DFT results

According to HSEsol, α-CaAlF₅ has a calculated band gap of 9.63 eV.

At the r2SCAN+U fit to orders level, Mo₂O₃ [R3̄c, no. 167] (transition: Néel) shows a mean-field Néel temperature by the fit to orders of 1214 K, a Curie-Weiss temperature by the fit to orders of -1283 K, a magnon bandwidth by the fit to orders of 206 meV and a magnon speed by the fit to orders of 56.2 km/s.